First-principles data

| compound | case | functional | remark | result |
|---|---|---|---|---|
| non-crystalline InGaZnO$_4$ with 6.9 surface OH per nm² | reaction O-H* + HfCl4 → O-HfCl3* + HCl (first ligand exchange), 1.16 nm² cell | transition-state theory on HSE06-D3(BJ)//r²SCAN+rVV10 | r2SCAN+rVV10 missed its lab check on barriers; a more strongly bound state lies off this path; one patch of a glass that a learned potential made; the products lie above the transition state | log10 k (s⁻¹) for barrier crossing from the adsorbed state, 100 °C -0.5; log10 k (s⁻¹) for barrier crossing from the adsorbed state, 200 °C 2.4; log10 k (s⁻¹) for barrier crossing from the adsorbed state, 300 °C 4.2; log10 k (s⁻¹) for barrier crossing from the adsorbed state, 400 °C 5.5 |
| bare α-Al2O3(0001) | ligand transfer O* + SiF4 → O-SiF3* + F*, which hands F to a top Al atom (originally bonded to 3 O), 1.37 nm² cell | transition-state theory on rev-vdW-DF2//r²SCAN+rVV10 | not checked against measurements; the saddle may be that of another motion | log10 k (k in s⁻¹) at 150 °C, starting from the adsorbed state 8.6; log10 k (k in s⁻¹) at 250 °C, starting from the adsorbed state 9.4; log10 k (k in s⁻¹) at 350 °C, starting from the adsorbed state 10.0 |
| otherwise H-covered Si(001)-(2×1) with SB steps (nonrebonded) | reaction AsH2* + H* → AsH* + H2(g) (elimination from an adsorbed fragment; the group's H leaves with the other site's H, and its As atom bonds to that site) at two neighbouring atoms of a step's edge (Si-AsH2 and Si-H), 4.73 nm² cell | transition-state theory on RPBE//r²SCAN+rVV10 | not checked against measurements | log10 k (s⁻¹) for barrier crossing from the initial state of the path, 400 °C -0.1; log10 k (s⁻¹) for barrier crossing from the initial state of the path, 600 °C 3.2; log10 k (s⁻¹) for barrier crossing from the initial state of the path, 800 °C 5.2; log10 k (s⁻¹) for barrier crossing from the initial state of the path, 1000 °C 6.6 |
| otherwise H-covered (11$\bar{2}$0) surface of 4H-SiC | reaction NH2* → NH* + H* (decomposition of an adsorbed fragment; the group's H moves to a surface C atom that is bonded to its site) at two bonded surface atoms (Si-NH2 and bare C), 1.07 nm² cell | transition-state theory on HSE06-D3(BJ)//r²SCAN+rVV10 | r2SCAN+rVV10 missed its lab check on barriers | log10 of the rate constant in s⁻¹ at 1100 °C 4.9; log10 of the rate constant in s⁻¹ at 1350 °C 6.2; log10 of the rate constant in s⁻¹ at 1600 °C 7.1 |
| hydroxylated α-cristobalite SiO$_2$(101) with 4.9 single silanols per nm² | reaction O-TaCl4* + Si2H6 → O-TaHCl3* + SiH2(SiH3)Cl (ligand swap with a co-reactant; following O-H* + TaCl5 → O-TaCl4* + HCl; the grafted Ta is bonded to one O and one OH of the surface), 1.63 nm² cell | transition-state theory on ωB97M-V//r²SCAN+rVV10 | not checked against measurements | log10 k (s⁻¹) for barrier crossing from the adsorbed state, 300 °C 2.0; log10 k (s⁻¹) for barrier crossing from the adsorbed state, 400 °C 3.5 |
| Cu(100) with 1.0×10¹⁴ H/cm² on its terrace | etch step *Cu + *H → CuH(g) (the Cu is an adatom, and takes H from the terrace), 1.01 nm² cell | transition-state theory on RPBE//r²SCAN+rVV10 | not checked against measurements; a higher saddle may lie on the way; the products lie above the transition state | log10 of the rate constant for crossing the barrier (in s⁻¹) at 25 °C 9.0; log10 of the rate constant for crossing the barrier (in s⁻¹) at 250 °C 10.7; log10 of the rate constant for crossing the barrier (in s⁻¹) at 600 °C 11.6 |
| (010)-oriented β-Ga$_2$O$_3$ with a hydroxylated surface, 5.8 terminal and 5.8 bridge-bonded OH per nm² | reaction O-H* + O-Sn(NMe2)3* → (O)2Sn(NMe2)2* + HNMe2 (later ligand exchange; following O-H* + Sn(NMe2)4 → O-Sn(NMe2)3* + HNMe2; the grafted Sn is bonded to one O and one OH of the surface), 1.37 nm² cell | transition-state theory on ωB97M-V//r²SCAN+rVV10 | r2SCAN+rVV10 missed its lab check on barriers; a higher saddle may lie on the way; the products lie above the transition state | log10 k (s⁻¹) for barrier crossing from the initial state of the path, 100 °C 8.9; log10 k (s⁻¹) for barrier crossing from the initial state of the path, 200 °C 9.7; log10 k (s⁻¹) for barrier crossing from the initial state of the path, 300 °C 10.1; log10 k (s⁻¹) for barrier crossing from the initial state of the path, 400 °C 10.5 |
| AlN(10-10), with one F on each top Al and one H on each top N | etch step *AlF + *NH + HF(g) + HF(g) → *AlF-F + *NH-H + HF(g) (HF splitting its H-F bond over AlF and NH, with a second HF as the proton's relay), 0.93 nm² cell | transition-state theory on HSE06-D3(BJ)//r²SCAN+rVV10 | not checked against measurements; the products lie above the transition state | log₁₀ of the surface reaction rate constant k (s⁻¹) from the adsorbed state at 25 °C -24.9; log₁₀ of the surface reaction rate constant k (s⁻¹) from the adsorbed state at 250 °C -9.6; log₁₀ of the surface reaction rate constant k (s⁻¹) from the adsorbed state at 600 °C -1.4 |
| H-passivated Ge(001)-(2×1) | reaction C (second layer) + Ge (top layer) → C (top layer) + Ge (second layer) (direct exchange between the top two layers; the two bonded atoms swap places directly, with no adatom or vacancy to help), 2.56 nm² cell | transition-state theory on rev-vdW-DF2//r²SCAN+rVV10 | not checked against measurements; a structure isn't fully relaxed; the path was followed in a higher electronic state | log10 of the rate constant in s⁻¹ at 300 °C -7.6; log10 of the rate constant in s⁻¹ at 400 °C -4.5; log10 of the rate constant in s⁻¹ at 500 °C -2.1 |
| H-terminated Si(001)-(2×1) except at the reaction site | reaction SiH2Cl2(g) → SiHCl2* + H* (dissociative adsorption) at the two atoms of one dimer (bare Ge and bare Ge), 2.36 nm² cell | transition-state theory on rev-vdW-DF2//r²SCAN+rVV10 | r2SCAN+rVV10 missed its lab check on barriers | log10 k (s⁻¹) for barrier crossing from the adsorbed state, 800 °C 9.4; log10 k (s⁻¹) for barrier crossing from the adsorbed state, 1000 °C 9.8 |
| adsorbate-free Si$_{0.5}$Ge$_{0.5}$(001)-(2×1) with its in-plane lattice constrained to that of Si (−2.0%) | reaction As (adatom) + Si (top layer) → As (top layer) + Si (adatom) (an adatom's exchange into the top layer), 2.36 nm² cell | transition-state theory on r²SCAN+rVV10 | not checked against measurements; one random arrangement of the alloy | log10 of the rate constant in s⁻¹ at 400 °C 5.0; log10 of the rate constant in s⁻¹ at 600 °C 6.9; log10 of the rate constant in s⁻¹ at 800 °C 8.0; log10 of the rate constant in s⁻¹ at 1000 °C 8.8 |
| GaN(10$\bar{1}$0) with NH$_2$ on every surface Ga and H on every surface N, one per atom | reaction N-H* + MoO2Cl2 → N-MoO2Cl* + HCl (first ligand exchange), 0.99 nm² cell | transition-state theory on HSE06-D3(BJ)//r²SCAN+rVV10 | r2SCAN+rVV10 missed its lab check on barriers; a higher saddle may lie on the way; the products lie above the transition state | log10 k (s⁻¹) for barrier crossing from the adsorbed state, 100 °C 4.2; log10 k (s⁻¹) for barrier crossing from the adsorbed state, 200 °C 5.9; log10 k (s⁻¹) for barrier crossing from the adsorbed state, 300 °C 7.0; log10 k (s⁻¹) for barrier crossing from the adsorbed state, 400 °C 7.8 |
| H-terminated Ge(001)-(2×1) except at the reaction site | reaction AsH2C(CH3)3(g) → AsHC(CH3)3* + H* (dissociative adsorption) at the two atoms of one dimer (bare Ge and bare Ge), 2.56 nm² cell | transition-state theory on r²SCAN+rVV10 | this method missed its lab check on barriers | log10 k (s⁻¹) for barrier crossing from the adsorbed state, 300 °C 7.9; log10 k (s⁻¹) for barrier crossing from the adsorbed state, 400 °C 8.7; log10 k (s⁻¹) for barrier crossing from the adsorbed state, 500 °C 9.2 |
| otherwise H-terminated InN(0001) | reaction GaH(g) + NH2* → NH(GaH2)* (insertion in a surface bond) at a surface In atom, H on three top atoms in four, a neighbouring In bears H, 1.30 nm² cell | transition-state theory on r²SCAN+rVV10 | not checked against measurements; a lower path may exist; the surface rearranged as it relaxed | log10 k (s⁻¹) for barrier crossing from the adsorbed state, 400 °C -5.1; log10 k (s⁻¹) for barrier crossing from the adsorbed state, 550 °C -1.7; log10 k (s⁻¹) for barrier crossing from the adsorbed state, 700 °C 0.6 |
| RuAl(110) with 4.0 Br per nm² on its terrace | etch step *AlBr2 + *Br → AlBr3(g) (the Al is an adatom, and takes Br from the terrace), 1.00 nm² cell | transition-state theory on r²SCAN+rVV10 | not checked against measurements; r2SCAN+rVV10's magnetism here may be an artefact; the products lie above the transition state | log10 of the rate constant for crossing the barrier (in s⁻¹) at 25 °C 10.8; log10 of the rate constant for crossing the barrier (in s⁻¹) at 250 °C 11.5; log10 of the rate constant for crossing the barrier (in s⁻¹) at 600 °C 11.8 |
| otherwise clean Si(001)-2×1, with one P atom in the nearest like top site that isn't bonded to the site | reaction SiH2Cl* → SiHCl* + H* (decomposition of an adsorbed fragment; the group's H moves to a surface Si atom that is three or more bonds from its site, and its Si atom bonds to a surface Si atom that is two bonds from its site) at the two atoms of one dimer (Si-SiH2Cl and Si-Cl), 2.36 nm² cell | transition-state theory on HSE06-D3(BJ)//r²SCAN+rVV10 | r2SCAN+rVV10 missed its lab check on barriers; a bare dimer is flat rather than buckled in some state; a lower path may exist; its electronic state is in doubt | log10 of the rate constant in s⁻¹ at 400 °C 5.5; log10 of the rate constant in s⁻¹ at 600 °C 7.2; log10 of the rate constant in s⁻¹ at 800 °C 8.2; log10 of the rate constant in s⁻¹ at 1000 °C 9.0 |